[harmonic transition-state theory on r2SCAN+rVV10//rev-vdW-DF2] Al(CH₃)₃I* + Cu* → Al(CH₃)₂I* + Cu(CH₃)* on Al-terminated θ-CuAl₂(001) (remark: the same calculation in rev-vdW-DF2 missed its lab check on barriers; only an estimate, as no saddle converged): log10 kb (s⁻¹ per site, unit coverages) at 300 °C = 0.6
[harmonic transition-state theory on optB88-vdW//rev-vdW-DF2] the reaction Ir(CH2CHCH2)(CO)3* + O* → Ir(CO)3* + CH2CH(CH2)O* on Ir(111) (remark: the same calculation in rev-vdW-DF2 missed its lab check on barriers; the saddle is only one stage's, and another may be higher; the barrier may be far too high, as the path may not begin at the reactant's lowest pose; DFT didn't follow the whole path): log10 kb (s⁻¹ per site, unit coverages) at 300 °C = -11.0
[harmonic transition-state theory on r2SCAN+rVV10//rev-vdW-DF2] the reaction Rh(C2H4)2(acac)* → Rh(CH3C(O)CHC(CH2)O)(C2H4)2* + H* on Rh(111) precovered with 23.5 B per nm², 1.57 nm² cell, acac: acetylacetonate (remark: the same calculation in rev-vdW-DF2 missed its lab check on clean surfaces' barriers; the surface itself rearranges; the layer rearranges into a lower form than its reference; the layer has a lower arrangement that the search missed; the search may have missed a lower arrangement of the layer; the slab's lower magnetic state isn't used): log10 kb (s⁻¹ per site, unit coverages) at 300 °C = -15.1
[harmonic transition-state theory on r2SCAN+rVV10//rev-vdW-DF2] the reaction TiF3* → TiF2* + F* on Al-terminated Al3Ti(110) (remark: the same calculation in rev-vdW-DF2 missed its lab check on barriers): log10 kb (s⁻¹ per site, unit coverages) at 300 °C = 11.6